Calculated properties

HSE06+D3(BJ) gives N_S (site 1 of 4) in trigonal MgZn5S4Te2 (P3m1, trigonal) (25% N-doped) (remark: doubtful: the moment doesn't fit the electron count, so bands are partly filled on this k-mesh) a calculated HOMO-LUMO energy gap ΔEHL of 0.000 eV, a total spin magnetic moment of the cell of 0.750 Bohr magnetons and a maximum atom-resolved spin moment of 0.466 Bohr magnetons.

PBEsol predicts that TiW2NiGe8 (Pm) has an average volume per atom of 15.7 A^3/atom.

LDA gives rhombohedral NiO8ICl (R3, rhombohedral) (remark: doubtful: it includes the strain energy of another functional's geometry) a ΔEf of -0.09 eV per atom.

revPBE+D3 gives cubic CdTe (F-43m, cubic) a calculated Eg^dir of 0.987 eV. In experiments on it, the band gap is 1.47 eV (300 K).